Simulation summary

Calculations on Hg₄Br₅ClI₂ (Fmm2) with HSE06+D3(BJ) yield a volume of 33 Å³ per atom.
With DFT (PBEsol), we obtain for stannite-type GaZn₂CuS₄ an E_form of -0.7 eV/atom.
Calculations on Sn₃CdZnO₈ (Cm) with SOGGA (remark: doubtful: it includes the strain energy of another functional's geometry) yield a Cd₂Sn₃O₈–Zn₂Sn₃O₈ mixing energy (C2/m endmembers as reference) of 7.554 meV per atom.
With r2SCANh, we obtain for B₃P₂Sb (Imm2) (at 6 gigapascals) a computed direct band gap of 1.418 eV.
With DFT (r2SCAN), we obtain for Ga₄N₃P (Pm) a calculated density of 5.476 g/cc, an average nearest-neighbor distance ⟨dNN⟩ of 2.000 angstrom, a lattice constant a of 5.480 angstrom, a lattice parameter b of 3.341 angstrom, a c-axis lattice parameter of 5.828 angstrom and a conventional unit cell angle β of 90.35 °.
Calculations on MoVGe₄ (C2/m) with DFT (PBEsol) yield a longitudinal sound velocity vl (polycrystalline) of 6.347 km/s, a transverse acoustic velocity vT in polycrystalline form of 3.934 km/s and a θD from the mean sound velocity of 528.8 K.
With DFT (PBEsol), we obtain for AgBC₄P₃N (R3m) a volume of 24 Å³ per atom.
Calculations on SnBaSeO₆ (P312) with DFT (r2SCAN) (remark: without LO-TO splitting) yield a top zone-centre optical mode of 675 cm⁻¹.
With DFT (r2SCAN), we obtain for ordered Cd₀.₇₅Zn₀.₂₅Te (Amm2) (uniaxial strain ε = -1.5% along [100]) a volume of 33 Å³ per atom.
With optPBE-vdW, we obtain for RhSr₂ (Fm3̄m) a lowest Γ-point phonon frequency excluding acoustic modes (imaginary reported as negative) of 101.9 cm⁻¹.
Calculations on Al₂Mo₃W₃C₄ (P3m1) with PET-MAD-S 1.6 (machine-learned potential) yield a volume of 12 Å³ per atom.
Calculations on B3N2P (I-4m2) (at 6 GPa) with SCAN yield a volume of 7 Å³ per atom.
With DFT (PBEsol), we obtain for ScNaTe₂ (P3̄m1) an effective mass of electrons of 0.69 m_0.
Calculations on GaZnCuSe₃ (Cm) with DFT (PBEsol) (remark: without LO-TO splitting) yield a top zone-centre optical mode of 259 cm⁻¹.
Calculations on MgCdSTe (Pmm2) ((100) plane strained biaxially by -2.25%, remaining dimensions unchanged) with DFT (PBEsol) yield an E_strained − E_unstrained of 10.06 meV per atom and an average in-plane stress (tensile positive) of -2.646 GPa.
Calculations on InNi₄Sc (Cmmm) with DFT (PBEsol) yield an E_form of -0.3 eV/atom.